First-principles data

Crystal & Symmetry & Theory & Result \\
\hline
ZnCdS$_{2}$ & P$\bar{4}$m2 & DFT (PBE) & mass density 4.371 g cm⁻³; mean nearest-neighbour distance 2.422 Å; average distance between Zn and its 4 nearest neighbours 2.380 Å; average distance between Cd and its 4 nearest neighbours 2.551 Å \\
PbGeSi$_{6}$C$_{6}$Sn$_{2}$ & Pm & DFT (PBE) & mass density 4.874 g cm⁻³; mean nearest-neighbour distance 2.018 Å; lattice constant a 5.359 Å; lattice parameter b 3.240 Å; unit cell dimension c 14.87 Å; ∠(a, c) of the conventional cell 90.07 deg \\
Cd$_{2}$Hg$_{2}$MgZn$_{3}$Se$_{8}$ & Cm & DFT (PBE) & mass density 5.653 g cm⁻³; mean nearest-neighbour distance 2.548 Å; lattice constant a 12.07 Å; lattice parameter b 8.482 Å; unit cell dimension c 8.480 Å; ∠(a, c) of the conventional cell 90.00 deg \\
HfTiSi$_{8}$C$_{10}$ & Cm & DFT (PBE) & mass density 4.211 g cm⁻³; mean nearest-neighbour distance 1.910 Å; lattice constant a 5.458 Å; lattice parameter b 16.05 Å; unit cell dimension c 5.457 Å; ∠(a, c) of the conventional cell 109.5 deg \\
HfGeZrTiO$_{8}$ & I$\bar{4}$ & DFT (PBEsol) & mass density 6.884 g cm⁻³; mean nearest-neighbour distance 1.867 Å; lattice constant a 4.899 Å; unit cell dimension c 10.42 Å; average distance between Hf and its 4 nearest neighbours 2.095 Å; average distance between Ge and its 4 nearest neighbours 1.777 Å \\
TaWMo2Ge4Si4 & Imm2 & DFT (PBE) & mass density 8.982 g cm⁻³; mean nearest-neighbour distance 2.667 Å; lattice constant a 4.666 Å; lattice parameter b 9.330 Å; unit cell dimension c 8.151 Å; average distance between W and its 10 nearest neighbours 2.692 Å \\
BiSbSeSTe & P2/m & PBE+D3(BJ) & mass density 6.707 g cm⁻³; mean nearest-neighbour distance 2.811 Å; lattice constant a 7.140 Å; lattice parameter b 4.126 Å; unit cell dimension c 9.836 Å; ∠(a, c) of the conventional cell 103.4 deg \\
Ge2SnN4 & Pm & DFT (PBEsol) & mass density 5.580 g cm⁻³; mean nearest-neighbour distance 1.867 Å; lattice constant a 8.226 Å; lattice parameter b 3.192 Å; unit cell dimension c 8.249 Å; ∠(a, c) of the conventional cell 118.4 deg \\
Bi$_{4}$Se$_{4}$I$_{3}$Br & Pm & r2SCAN meta-GGA & mass density 6.508 g cm⁻³; mean nearest-neighbour distance 2.875 Å; lattice constant a 8.866 Å; lattice parameter b 4.230 Å; unit cell dimension c 10.97 Å; ∠(a, c) of the conventional cell 91.02 deg \\
GaB3As4 & P-43m & DFT (PBEsol) & mass density 5.305 g cm⁻³; mean nearest-neighbour distance 2.150 Å; lattice constant a 5.010 Å; average distance between B and its 4 nearest neighbours 2.127 Å \\
La$_{2}$NbCrGe$_{6}$ & P$\bar{3}$m1 & DFT (PBEsol) & mass density 7.453 g cm⁻³; mean nearest-neighbour distance 2.625 Å; lattice constant a 6.244 Å; unit cell dimension c 5.666 Å; average distance between Cr and its 6 nearest neighbours 2.478 Å; average distance between Nb and its 6 nearest neighbours 2.619 Å \\
Sr$_{4}$NbSnTi$_{2}$O$_{12}$ & I4/mmm & DFT-LDA & mass density 5.758 g cm⁻³; mean nearest-neighbour distance 2.098 Å; lattice constant a 5.576 Å; unit cell dimension c 15.77 Å; average distance between Nb and its 6 nearest neighbours 1.955 Å; average distance between Sn and its 6 nearest neighbours 2.004 Å \\